Simulation summary

Within HSE06 hybrid DFT, Br substituting for S (next to 2 Ba, 3 K and 1 Th) in K2BaThS4 (space group P2/m) (1 in 16) (remark: doubtful: it includes the strain energy of another functional's geometry) is found to have a substitutional energy of 0.8 eV.
Within r2SCAN+SOC, rubidium substituting for barium (Rb_Ba) in tetragonal Ba2CuN2 (space group #139) (1 in 10) is found to have a substitutional energy of 2.3 eV.
Titanium substituting for vanadium (Ti_V) (site 1 of 2) in rhombohedral V4Mo3 (space group #166) (1 in 16) was studied in r2SCAN meta-GGA, where its substitutional energy equals 0.3 eV.
Within rVV10, tellurium substituting for sulfur (Te_S) (site 2 of 3) in triclinic ordered WS1.5Se0.5 (space group #1) (1 in 18) is found to have a substitutional energy of 1.5 eV.
Nitrogen substituting for oxygen (N_O) (next to 2 Ti) in trigonal Ba3Ti2PbO9 (space group #164) (1 in 18) was studied in SOGGA (remark: doubtful: it includes the strain energy of another functional's geometry), where its substitutional energy equals 5.0 eV.
Within DFT-LDA, gallium substituting for aluminum (Ga_Al) (3-fold site) in hexagonal BaSr4InAl5 (space group #187) (1 in 20) (remark: doubtful: it includes the strain energy of another functional's geometry) is found to have a substitutional energy of -0.5 eV.
Substitutional B on the Zn site (4-fold site) in zinc hafnium oxide Zn2HfO4 (space group No. 74) (sublattice concentration 1/8) was studied in r2SCAN meta-GGA, where its substitutional energy equals 2.2 eV.
Sulfur substituting for oxygen (S_O) (5-fold site) in monoclinic Sr2NiPoO6 (space group #12) (1 in 18) was studied in r2SCAN meta-GGA, where its substitutional energy equals 2.8 eV.
Ga substituting for Si in Sr3Pd7Si2 (space group C2/m) (1 in 6) was studied in PET-OMat-S (machine-learned potential), where its substitutional energy equals 0.2 eV.
Within DFT-LDA, Ca substituting for Sn in Cu2ZnSnS4 (space group I-42m) (1 in 4) (remark: doubtful: it includes the strain energy of another functional's geometry) is found to have a substitutional energy of -1.6 eV.
Within DFT-LDA, Ga substituting for Zn (next to 1 Ni, 7 Rh and 6 Zn) in Rh2NiZn3 (space group P-3m1) (1 in 18) (remark: doubtful: it includes the strain energy of another functional's geometry) is found to have a substitutional energy of -1.0 eV.
Thallium substituting for indium (Tl_In) in tetragonal MgIn2Ga2 (space group #127) (1 in 12) was studied in r2SCAN meta-GGA, where its substitutional energy equals 0.2 eV.
Iron substituting for iridium (Fe_Ir) (next to 7 Ir and 5 Ti) in monoclinic TiIr2 (space group #12) (1 in 24) was studied in DFT (PBEsol), where its substitutional energy equals 0.9 eV.
Lutetium substituting for yttrium (Lu_Y) in cubic Y3AlO (space group #221) (1 in 24) was studied in DFT (PBEsol), where its substitutional energy equals 0.2 eV.
Within r2SCAN meta-GGA, Cd substituting for Al (next to 1 Al and 3 Te) in GaAl2Te3 (space group C2/m) (1 in 12) (remark: doubtful: it includes the strain energy of another functional's geometry) is found to have a substitutional energy of 0.8 eV.
Within r2SCAN meta-GGA, tantalum substituting for yttrium (Ta_Y) in trigonal BaY2S3 (space group #164) (1 in 8) is found to have a substitutional energy of 4.4 eV.
Gold substituting for scandium (Au_Sc) (site 2 of 3) in B-type scandium oxide (space group #12) (1 in 12) was studied in r2SCAN+D3(BJ), where its substitutional energy equals 9.9 eV.
Ga substituting for Pt (next to 6 Se) in PtSeTe (space group C2/m) (1 in 12) was studied in r2SCAN+D3(BJ)-ATM (remark: doubtful: it includes the strain energy of another functional's geometry), where its substitutional energy equals -0.5 eV.
Within SG4, molybdenum substituting for niobium (Mo_Nb) in rhombohedral Zr3NbN4 (space group #166) (1 in 4) is found to have a substitutional energy of 1.7 eV.
Copper substituting for molybdenum (Cu_Mo) in beta-molybdenum disilicide (1 in 9) was studied in BEEF-vdW, where its substitutional energy equals 3.4 eV.
Lead substituting for indium (Pb_In) (12-fold site) in tetragonal LaFeIn5 (space group #123) (1 in 20) was studied in r2SCAN meta-GGA (remark: not the ground state), where its substitutional energy equals 0.1 eV.
Antimony substituting for mercury (Sb_Hg) in tetragonal ordered Cd0.25Hg0.25Zn0.5Te (space group #115) (1 in 4) was studied in DFT (PBEsol), where its substitutional energy equals 1.9 eV.
Silicon substituting for gallium (Si_Ga) (13-fold site) in tetragonal VCo2Ga3 (space group #123) (1 in 12) was studied in SOGGA (remark: doubtful: it includes the strain energy of another functional's geometry), where its substitutional energy equals -0.5 eV.
Hafnium substituting for strontium (Hf_Sr) in tetragonal Sr2CoPdN (space group #123) (1 in 12) was studied in HSE06 hybrid DFT, where its substitutional energy equals -0.3 eV.
I substituting for S (site 3 of 8) in NbSn3S8 (space group P3m1) (1 in 24) was studied in r2SCAN+D3(BJ) (remark: doubtful: the cells may differ in a second way, such as a distortion that only some of them made, so their differences needn't come from the stated change), where its substitutional energy equals 0.9 eV.
Within r2SCAN meta-GGA, Sn substituting for Al (next to 2 Ni and 6 Ru) in Ru6NiAl7 (space group R-3) (1 in 14) is found to have a substitutional energy of 1.3 eV.
Within DFT-LDA, Se substituting for B in alpha-MoB2 (space group P6/mmm) (1 in 16) is found to have a substitutional energy of 5.9 eV.
Br substituting for S in Zn5SSe3Te (space group R3m) (1 in 4) was studied in HSE06 hybrid DFT (remark: doubtful: it includes the strain energy of another functional's geometry), where its substitutional energy equals 1.7 eV.
Sb substituting for Mo (site 1 of 3) in WMo3SSe7 (space group Pm) (1 in 12) was studied in r2SCAN+rVV10, where its substitutional energy equals 4.7 eV.
Aluminum substituting for gallium (Al_Ga) in tetragonal Hf2GaAs3 (space group #115) (1 in 8) was studied in SevenNet-l3i5 (machine-learned potential), where its substitutional energy equals 0.1 eV.
Within SevenNet-0 (machine-learned potential), iron substituting for cobalt (Fe_Co) in tetragonal cobalt distannide (space group #140) (1 in 8) is found to have a substitutional energy of 0.2 eV.
Al substituting for Ge (site 5 of 8) in Sn3Ge8Si3 (space group Cm) (1 in 16) was studied in DFT (PBEsol) (remark: doubtful: it relaxed to a cell whose proportions differ from the given one's by over 8%), where its substitutional energy equals 0.1 eV.